When Ce$_{2}$PtP$_{2}$O (C2/m) is calculated with r2SCAN, the ρ × λ (worst axis) is 116 ×10⁻¹⁶ Ω m².